hafnium dioxide (HfO2) [P21/c], (010) slab, baddeleyite structure, axes a < b < c, β = 100°, 15.5 Å slab, relaxed in the 1×1 cell, cut between atomic planes 0.08 Å apart, with O outermost on both sides, for the outermost O atom by DFT (r2SCAN) (remark: may depend on the slab's thickness; the slab may have begun to change phase, so it may depend on the thickness) -> outward displacement from the ideal bulk position -0.37 Å, lateral displacement relative to the bulk-terminated position 0.32 Å, partial charge from Bader analysis -1.24 e, minimum O-Hf distance 1.971 Å
cobalt disilicide (CoSi2), densely packed step exposing a triangular microfacet (step B) on the (111) facet, fluorite-type, no reconstruction, one-trilayer-high step from the (221) vicinal surface, 10.8 Å wide terraces with full Si-Co-Si termination, edge termination ranked third in stability by PBEsol at the midpoint of the chemical potential range, minimum coordination number 4 (on Co), Si-deficient by 1 atom per period with respect to the crystal and its terraces, at the Si site with coordination number 7 within 2.76 Å by DFT-PBEsol -> outward relaxation perpendicular to the vicinal surface relative to the bulk-terminated position -0.06 Å, mean bond strain with respect to the bulk crystal 0.7 %
Ir [Fm-3m], B step (close-packed, with a triangular microfacet) on the (111) surface, unreconstructed, one layer high, from the vicinal (553) surface with terraces 10.2 Å wide, for the Ir atom with 7 neighbours within 3.25 Å by DFT-PBEsol -> outward relaxation perpendicular to the vicinal surface relative to the bulk-terminated position -0.14 Å, mean bond strain with respect to the bulk crystal -2.3 %, ε_d − E_F (occupied states only) -2.92 eV
WSi2, step along [1-10] on the (110) surface, C11b structure, unreconstructed, one layer high, from the vicinal (1 1 -1) surface with terraces 7.8 Å wide, second lowest-energy edge termination in PBEsol at midway chemical potentials, whose least coordinated atom is Si with 5 neighbours, stoichiometric, mean over the Si atoms with 9 neighbours within 3.13 Å by DFT-PBEsol -> outward relaxation perpendicular to the vicinal surface relative to the bulk-terminated position 0.10 Å, mean bond strain with respect to the bulk crystal 1.1 %
molybdenum (Mo) [Im-3m], [0-11] step (for a miscut toward (100)) on the (211) surface, unreconstructed monatomic step, vicinal (833) surface, terrace width 9.9 Å, Mo atom with coordination number 13 (cutoff 3.25 Å) by DFT-PBEsol -> outward relaxation perpendicular to the vicinal surface relative to the bulk-terminated position 0.06 Å, mean bond strain with respect to the bulk crystal -0.4 %, ε_d − E_F (occupied states only) -2.84 eV
cobalt metal (Co) [P63/mmc], open ledge with line direction [1-100] on the (0001)-oriented surface, unreconstructed monatomic steps, vicinal (11-26) surface, terrace width 3.7 Å, averaged over the two alternating steps and over Co atoms with coordination number 10 (cutoff 2.92 Å) by DFT-PBEsol -> outward relaxation perpendicular to the vicinal surface relative to the bulk-terminated position 0.00 Å, mean bond strain with respect to the bulk crystal -0.8 %, ε_d − E_F (occupied states only) -2.12 eV, atomic magnetic moment 1.63 μ_B
nickel disilicide (NiSi2), densely packed, square-faceted A step on the (111) facet, fluorite structure, unreconstructed, full Si-Ni-Si trilayer termination, single-layer step on vicinal (223), terrace width 15.4 Å, second most stable edge in PBEsol at midpoint chemical potentials, lowest-coordinated edge atom 5-fold Si, 1 excess Si per period relative to bulk and terraces, for the 7-fold coordinated Si atom (2.80 Å cutoff) by DFT-PBEsol -> outward relaxation perpendicular to the vicinal surface relative to the bulk-terminated position -0.01 Å, mean bond strain with respect to the bulk crystal -1.3 %
titanium(IV) carbide (TiC) [Fm-3m], (110) slab, outermost C atom of a relaxed 1×1 slab, Ti–C-terminated on both sides, thickness 15.3 Å, interlayer spacing 1.53 Å at the cleavage plane by DFT (r2SCAN) -> outward displacement from the ideal bulk position -0.01 Å, lateral displacement relative to the bulk-terminated position 0.00 Å, partial charge from Bader analysis -1.56 e, minimum C-Ti distance 2.134 Å